We ran r²SCAN molecular dynamics on the recoil ejection of Re from the surface of bare (0001) face of Re (outermost Re atom (9 Re–Re bonds to the surface) given a recoil energy of 11.34 eV along the outward normal, 0.79 nm² cell, 0 K, single trajectory) and found that its height gained by the rhenium atom after 15.95 fs is 0.54 Å, its height gained by the rhenium atom after 33.37 fs is 1.07 Å, its height gained by the rhenium atom after 49.44 fs is 1.52 Å, its height gained by the rhenium atom after 71.63 fs is 2.05 Å, its height gained by the rhenium atom after 98.39 fs is 2.58 Å and its height gained by the rhenium atom after 125.72 fs is 3.02 Å.